Simulation summary

Crystal	System	Functional	Remark	Result
Si(001)-(2×1), bare except at the reaction site	reaction GeH2C4H9* → GeH2* + H* + CH2C(CH3)2(g) (β-hydride elimination; the group's β H atom goes to a surface Si atom that is three or more bonds from its site) at the two atoms of one dimer (Si-GeH2C4H9 and Si-H), 2.36 nm² supercell	r2SCAN+rVV10	the saddle covers only part of the step	d(H–Si) at the TS (bond formed) 1.51 Å; TS bond length of the C–H bond that is cleaved 2.09 Å; TS bond length of the shorter of the two Ge–C bonds that are cleaved 2.06 Å; TS bond length of the longer of the two Ge–C bonds that are cleaved 2.82 Å; lower bound on ν‡ (imaginary mode, absolute value) 89 cm-1
otherwise pristine Si(001)-2×1 surface except for one Ge atom located just underneath the site	reaction SiH2* → SiH* + H* (decomposition of an adsorbed fragment; the group's H moves to a surface Si atom that is two bonds from its site) bridging the two atoms of one dimer (Si and Si), 2.36 nm² supercell	r2SCAN+rVV10	-	d(H–Si) at the TS (bond formed) 1.66 Å; TS bond length of the Si–H bond that is cleaved 2.05 Å; lower bound on ν‡ (imaginary mode, absolute value) 827 cm-1